DFT results

DFT-r2SCAN predicts that Hf₂HgC (hafnium mercury carbide) in R3̄m has a shear modulus of 65 GPa and a Young's modulus of elasticity of 170 GPa. r²SCAN+rVV10 gives Ta₂PtSe₂ (tantalum platinum selenide) in I4/mmm a shear modulus of 37 GPa and a Young's modulus of elasticity of 97 GPa. r²SCAN+U predicts that MoF₃ (molybdenum fluoride) in R32 has a shear modulus of 14 GPa and a Young's modulus of elasticity of 37 GPa. r²SCAN+rVV10 predicts that O₁₀SbV₃ in Pc has a shear modulus of 41 GPa and a Young's modulus of elasticity of 100 GPa.